PBEsol ΔSCF on r2SCAN+rVV10 geometries predicts that a surface Hf atom (bonded to 3 O and 3 F, and to Cl of the adsorbate; 2.7 Å below the adsorbate-free surface's top heavy atom) beside intact adsorbed AlCl3 on HfO₂ (amorphous, 6.7 surface F per nm²) (θ = 0.84 nm⁻²) (remark: its lab check passed, but had no case like this; one small patch, and a learned potential made the glass; the surface is metastable, as it has a lower form; less sure for a transition metal in a compound) has a Hf 4f7/2 relative binding energy (substrate line set to zero) of 0.73 eV.